DFT results

Calculations on the reaction O-H* + Hf(NMe2)4 → O-Hf(NMe2)3* + HNMe2 (Hf(NMe2)4 = tetrakis(dimethylamido)hafnium) at a full inhibitor layer of 1,2,4-triazole (bound by triazole + OH* → C2H2N3* + H2O; 4.2 per nm²), less one molecule per cell, on OH-terminated amorphous HfO2 (6.7 OH nm⁻²) (1.19 nm² periodic slab model) with r2SCAN+rVV10 (remark: not checked against measurements; one patch of a glass that a learned potential made; the top may be a constrained point on the way into the layer) yield an apparent barrier (transition state vs. separated reactants) of -0.54 eV, an activation energy from the adsorbed state of 0.69 eV and an ETS(inhibited) − ETS(uninhibited), each at its best site of 1.52 eV.
Calculations on the reaction MoO2Cl2 → MoO2Cl2* (between the inhibitors) at a full inhibitor layer of butanethiol (bound by BuSH → C4H9S* + ½ H2; 6.1 per nm²), less one molecule per cell, on clean W(110) (cell footprint 1.48 nm², gas pressure set to 10 Pa) with transition-state theory on r2SCAN+rVV10 (remark: not checked against measurements; from a constrained structure, not a true saddle; the adsorbed precursor is ionized, so this holds only at about one per cell; the inhibitors move aside, over an unknown barrier; the reference layer relaxed to a lower form; the top may be a constrained point on the way into the layer; with estimated vibrations) yield a log10 of the net turnover frequency in s⁻¹ at 250 °C, neglecting competing reactions of 4.2, a log10 of the net turnover frequency in s⁻¹ at 400 °C, neglecting competing reactions of 4.1 and a log10 of the net turnover frequency in s⁻¹ at 550 °C, neglecting competing reactions of 4.0.
With r2SCAN+rVV10, we obtain for (cyclopentadienyl)tris(dimethylamido)hafnium adsorbed on a full inhibitor layer of octylphosphonic acid (bound by OctPO3H2 → PC8H18O3* + ½ H2; 5.7 per nm²), less one molecule per cell, on clean Ru(0001) (1.57 nm² periodic slab model) (remark: the reference layer relaxed to a lower form) a d_min(H_molecule–H_inhibitor) of 2.29 angstrom, a vertical position of the precursor's Hf atom relative to the topmost non-hydrogen atom of the unperturbed layer, positive above of 1.2 angstrom and a net QTAIM (Bader) charge of the adsorbed species of 0.01 e.
With r2SCAN+rVV10, we obtain for Mo(CO)6 adsorbed on a full inhibitor layer of 1,2,4-triazole (bound by triazole → C2H2N3* + ½ H2; 5.6 per nm²) on clean TiN(100) (1.78 nm² periodic slab model) a minimum O(molecule)–H(inhibitor) distance of 2.44 angstrom, a vertical position of the precursor's Mo atom relative to the topmost non-hydrogen atom of the unperturbed layer, positive above of 3.5 angstrom and a net QTAIM (Bader) charge of the adsorbed species of -0.01 e.
Calculations on the reaction O-[C5H10F3Si]* + MoO2Cl2 → O-MoOCl2(O[C5H10F3Si])* at a full inhibitor layer of (dimethylamino)dimethyl(3,3,3-trifluoropropyl)silane (bound by SiMe2(C2H4CF3)(NMe2) + H* → SiC5H10F3* + C2H7N; 2.1 per nm²), less one molecule per cell, on amorphous SiO2 with 4.1 OH per nm² (1.45 nm² cell, gas at 10 Pa) with transition-state theory on ωB97M-V//r2SCAN+rVV10 (remark: not checked against measurements; one patch of a glass that a learned potential made; the product can fall back, so it assumes a further step that takes 1 s; the slab has a lower form; with estimated vibrations) yield a log10 of the net turnover frequency in s⁻¹ at 250 °C, neglecting competing reactions of -10.9, a log10 of the net turnover frequency in s⁻¹ at 400 °C, neglecting competing reactions of -10.9 and a log10 of the net turnover frequency in s⁻¹ at 550 °C, neglecting competing reactions of -11.6.
With rev-vdW-DF2//r2SCAN+rVV10, we obtain for the reaction [CHO2]* + Ru(tmm)(CO)3 → [CHO2]Ru(tmm)(CO)2* + CO (Ru(tmm)(CO)3 = tricarbonyl(trimethylenemethane)ruthenium) at a full inhibitor layer of HCOOH (bound by HCOOH → CHO2* + ½ H2; 6.7 per nm²) on clean Cu(111) (1.48 nm² periodic slab model) (remark: not checked against measurements; an unconfirmed saddle) an apparent barrier (transition state vs. separated reactants) of 1.32 eV and an activation energy from the adsorbed state of 1.75 eV.